DFT results

compound	space group	case	functional	remark	result
trigonal TeAsI	#156	-	GW (G0W0 from r2SCAN)	-	calculated smallest direct gap 1.621 eV
trigonal CaNa2Se2	#164	-	HSE06	doubtful: it includes the strain energy of another functional's geometry	E_form -1.55 eV/atom
BeMnS2	I-42d	at 3 GPa	PBEsol	-	average electron effective mass 2.47 m_0
tetragonal MnPt7Si2	#139	-3% uniaxial deformation along [001], cell otherwise fixed	PBEsol	-	magnetic moment 0.42 μB/atom